Calculated properties

Calculations on substitutional N on the O site complexed with substitutional Mg on the Si site (NO–MgSi) in alpha-quartz SiO2 (charge 0, spin 1/2, about C1 symmetry, nucleus: O with 1 N at 1.34 Å and 1 Si at 1.71 Å, 1.34 Å from the atom with the most spin) with DFT-HSE06 yield an a_iso(¹⁷O) of -28.7 MHz, an A_dip(¹⁷O) (A∥ = A_iso + 2A_dip) of -38.1 MHz, a ¹⁷O quadrupolar coupling constant CQ of -12.6 MHz, an asymmetry of the EFG tensor of 0.44, a Voronoi spin population of the atom of 0.205 electrons and an integrated s spin density inside the atomic PAW sphere of 0.004 electrons.
With PBEsol on HSE06 geometries, we obtain for substitutional Sn on the Hf site (SnHf) in monoclinic HfO2 in No. 14 (charge -1, spin 1/2, about C1 symmetry, nucleus: O with 3 Hf at 2.11 to 2.20 Å and 1 Sn at 2.37 Å, 2.37 Å from the atom with the most spin) (remark: this charge is never the stable one) an a_iso(¹⁷O) of -41.4 MHz, an A_dip(¹⁷O) (A∥ = A_iso + 2A_dip) of -6.69 MHz, a ¹⁷O quadrupolar coupling constant CQ of -0.90 MHz and a Voronoi spin population of the atom of 0.059 electrons.
With DD-PBE0 on HSE06 geometries, we obtain for a vacancy on the Al sublattice (VAl) in θ-Al2O3 (charge +2, spin 3/2, on the Al site with 4 O at a mean 1.77 Å, about C1 symmetry, nucleus: O with 2 Al at 1.90 Å, with the most spin) (remark: a lower, rearranged state exists; the state is in doubt; the ground state is unsure) an a_iso(¹⁷O) of -17.0 MHz, an A_dip(¹⁷O) (A∥ = A_iso + 2A_dip) of -45.1 MHz, a ¹⁷O quadrupolar coupling constant CQ of -16.0 MHz and a Voronoi spin population of the atom of 0.930 electrons.